DyNiB4 (Cmmm) by PBE => shear modulus 147 GPa, Young's modulus 354 GPa